| Crystal | Symmetry | System | Theory | Remark | Relaxed W$_{sep}$ (1×1 cell, total for the two surfaces) [J m-2] | Rigid decohesion energy (sum over both surfaces, no relaxation) [J m-2] | Peak tensile stress in unrelaxed cleavage [GPa] | Critical opening δ$_{c}$ at peak cohesive stress [angstrom] | Unrelaxed work of separation per bond broken [eV] |
|---|---|---|---|---|---|---|---|---|---|
| Al (aluminum) | #225 | (110) cleavage, cleaved between atomic layers spaced 1.41 Å apart | r²SCAN | not checked against measurements | 2.29 | 2.33 | 14.0 | 0.6 | 0.27 |